Calculated properties

α-cristobalite SiO₂(101) with 4.9 Q3 silanols (single Si-OH) per nm², reaction O-SiMe2(NMe2)* + N2O → O-SiMe(NMe2)(OMe)* + N2 (oxidant's insertion; following O-H* + SiMe2(NMe2)2 → O-SiMe2(NMe2)* + HNMe2; the grafted Si is bonded to one O of the surface), periodic surface cell, 1.63 nm² by r²SCAN+rVV10 -> formed Si-O bond length in the final state (FS) 1.63 Å, formed C-O bond length in the final state (FS) 1.42 Å